Simulation summary

r2SCAN+rVV10 gives a shorted capacitor of polar (Pca21) Hf0.5Zr0.5O2 (111) between Ru(0001) electrodes (6 cation planes thick, ordered alloy, hcp Ru strained to fit the film, abrupt single-domain model, polarization counted from cubic fluorite, with Ta in place of the metal of the electrode's first plane at its top interface, polarized away from the top interface, at the interface that the polarization points away from) (remark: not checked against measurements; an electrode reconstructed) a distance between the film's outermost cation plane and the first electrode plane of 3.04 Å, a corrugation of the electrode plane nearest the film of 0.97 Å, an areal charge density σ of the nearer electrode half from Bader analysis of 2.96 e/nm², an average atoms-in-molecules (AIM) charge q(O) of the film's outermost oxygen of -1.33 e and a maximum O–cation rumpling at the film's termination (positive for O outward) of 1.08 Å.
r2SCAN+rVV10 gives the TiN/o-Hf0.5Zr0.5O2/TiN stack in short circuit ((001)-oriented Pca2_1 film, N-terminated (111) electrodes) (8 cation planes thick, ordered alloy, rock-salt TiN strained to fit the film, abrupt single-domain model, polarization counted from cubic fluorite, with 1/2 O added and 1/2 H added for each outermost cation at its top interface, polarized toward the top interface, at the interface that the polarization points away from) (remark: not checked against measurements; an electrode reconstructed) a distance between the film's outermost cation plane and the first electrode plane of 3.60 Å, a corrugation of the electrode plane nearest the film of 0.23 Å, an areal charge density σ of the nearer electrode half from Bader analysis of 2.21 e/nm², an average atoms-in-molecules (AIM) charge q(O) of the film's outermost oxygen of -1.29 e and a maximum O–cation rumpling at the film's termination (positive for O outward) of 1.31 Å.